crystal; system; theory; remark; transition level above valence band of amorphous InGa3Zn2O8 (+1/0) [eV]
interstitial O near the interface of amorphous HfO2 on amorphous InGa3Zn2O8; 3.1 Å into the amorphous HfO2 from interface 1, bonded to 1 Hf + 2 O at charge +2, bonded to 4 Hf at charge -2; TASK; "one site in one model; the defect moves or rebonds away from this site; the same calculation in HSE06 missed its lab check"; 1.00